First-principles data

* Hf2ZrGa3Al6 (space group Fmmm), +1.6% biaxial strain in the (001) plane: optB88-vdW N(E) within ~0.4 eV of E_F 0.321 states/eV per atom
* ZrTi2B2 (space group I4/mmm): TM atomic volume 12.7 Å^3/atom
* Cs2LiInCl6 (space group P-3m1), +1.5% uniaxial strain along [1-100]: DFT-PBEsol lowest zone-centre optic mode frequency (negative when imaginary) 32.36 1/cm
* TiCuIn (space group P6_3mc), on the lattice of HfCuIn: DFT-HSE06 N(E) within ~0.2 eV of E_F 0.268 states/eV per atom